DFT results

Task: estimate the HSE result for a Lu2TiO5(001) slab [Pnma] (outermost layer O, subsurface Lu, from the bulk band edges).
Answer: ionization potential 7.04 eV